formula  system  functional  remark  NQCC C_Q for ¹⁷O [MHz]
amorphous oxide with a metal composition of In:Ga:Zn = 3:2:1  O atom (bonded to 1 In, 1 Ga and 1 Zn; 2.88 Å from the defect) at interstitial H (charge +1; as a hydroxyl; nearest metals Ga at 2.5 Å, In at 2.7 Å, Zn at 2.8 Å, Ga at 3.1 Å and In at 3.1 Å)  LAK on r2SCAN geometries  such values missed their lab check; a learned potential made the glass; includes a lasting rearrangement of the glass  4.25